Task: estimate the r2SCAN result for a B substitutional on Si (site 2 of 2) in trigonal Ge5Si in P3m1, no. 156 (1 out of 6).
Answer: substitution energy 0.95 eV

Task: estimate the PET-OMat-S (machine-learned potential) result for a Sn substitutional on Mg (site 2 of 2) in trigonal ordered Mg2Ge0.5Si0.5O4 in P3m1, no. 156 (1 out of 8).
Answer: substitution energy 3.69 eV

Task: estimate the rev-vdW-DF2 result for Nb substituting for W in TaWS4 in P-6m2 (1 in 4).
Answer: substitution energy -0.87 eV

Task: estimate the r2SCAN result for an Al substitutional on Sn in tetragonal SnSi2 (tin silicide) in I-4m2, no. 119 (1 out of 10).
Answer: substitution energy 0.26 eV

Q: What does PBE give for an Al substitutional on Si (4-fold site) in orthorhombic ordered SnGe0.5Si1.5N4 in Imm2, no. 44 (1 out of 6)?
A: The substitution energy is 0.00 eV.

Q: What does SevenNet-l3i5 (machine-learned potential) give for a Cl substitutional on N in rhombohedral Al6C3N2 in R-3m, no. 166 (1 out of 6)?
A: The substitution energy is 1.92 eV.

Q: What does PBEsol give for a N substitutional on O in cubic dicopper oxide (Cu2O) in Pn-3m, no. 224 (1 out of 8)?
A: The substitution energy is 2.34 eV.

Q: What does SCAN give for In substituting for Ge (site 1 of 2) in YGe2NbO8 in I-4 (1 in 4) (remark: doubtful: it includes the strain energy of another functional's geometry)?
A: The substitution energy is 1.74 eV.

Q: What does PBE give for a N substitutional on O (next to 2 Ti) in trigonal Ba3TaTi2O9 (barium tantalum titanium oxide) in P-3m1, no. 164 (1 out of 18)?
A: The substitution energy is 3.17 eV.

Q: What does MACE-MPA-0 (machine-learned potential) give for In substituting for Hg in HgAl2S4 in I41/amd (1 in 4)?
A: The substitution energy is -0.71 eV.

Q: What does PBE give for a W substitutional on vanadium in rhombohedral GaVC2 (gallium vanadium carbide) in R3m, no. 160 (1 out of 7)?
A: The substitution energy is 0.19 eV.

Q: What does r2SCAN give for a vanadium substitutional on Ti (site 1 of 2) in trigonal LiTi3S6 (lithium titanium sulfide) in P-3m1, no. 164 (1 out of 12) (remark: doubtful: it includes the strain energy of another functional's geometry)?
A: The substitution energy is 1.14 eV.

Task: estimate the PBE result for a C substitutional on Ge in triclinic GeSi5 in P-1, no. 2 (1 out of 4) (remark: doubtful: it includes the strain energy of another functional's geometry).
Answer: substitution energy 1.64 eV

Q: What does PBEsol give for Mg substituting for In in InGaAlP3 in P3m1 (under +1% of biaxial strain in the (0001) plane (on the ordered crystal's own axes), 1 in 4)?
A: The substitution energy is 0.20 eV.

Task: estimate the SevenNet-l3i5+D3(BJ) (machine-learned potential) result for Si substituting for Ga (site 2 of 2) in GaSe in P-6m2 (1 in 16).
Answer: substitution energy 0.60 eV

Task: estimate the PBEsol+D3 result for an Ag substitutional on Cu in roquesite (copper indium disulfide) (1 out of 8) (remark: doubtful: it includes the strain energy of another functional's geometry).
Answer: substitution energy 0.36 eV

Q: What does PBEsol give for an Al substitutional on Ga (site 3 of 5) in trigonal InGa5P6 (indium gallium phosphide) in P3m1, no. 156 (1 out of 15)?
A: The substitution energy is -0.36 eV.

Q: What does PBEsol give for a Ge substitutional on Ga (site 1 of 3) in monoclinic ordered Ga0.375Al0.625N in Cm, no. 8 (1 out of 6) (remark: doubtful: it includes the strain energy of another functional's geometry)?
A: The substitution energy is 2.80 eV.

Q: What does LDA give for a Ga substitutional on Si (next to 1 Ge and 3 Si) in trigonal GeSi2 in P-3m1, no. 164 (-1.2% (0001) biaxial strain ({111} of the parent cubic lattice), 1 out of 36 replaced) (remark: doubtful: it includes the strain energy of another functional's geometry)?
A: The substitution energy is 0.35 eV.

Task: estimate the PBE+D3 result for a Si substitutional on Ga in orthorhombic ordered In0.625Ga0.25Al0.125Sb in Amm2, no. 38 (1 out of 4) (remark: doubtful: it includes the strain energy of another functional's geometry).
Answer: substitution energy 1.11 eV

Q: What does LDA give for a vanadium substitutional on Ti in orthorhombic TiSnO4 (titanium tin oxide) in Cmmm, no. 65 (1 out of 4)?
A: The substitution energy is 2.54 eV.

Q: What does PBE give for Zn substituting for Al (site 4 of 5) in GaAl5As6 in P3m1 (1 in 15)?
A: The substitution energy is 1.15 eV.

Q: What does PBEsol give for a Zr substitutional on Ti (site 3 of 3) in monoclinic Ti3PtSi4 (titanium platinum silicide) in Pm, no. 6 (1 out of 12)?
A: The substitution energy is 0.00 eV.

Q: What does PBEsol give for a Ge substitutional on Si in tetragonal LaCu2Si2 (lanthanum copper silicide) in I4/mmm, no. 139 (1 out of 10)?
A: The substitution energy is 0.09 eV.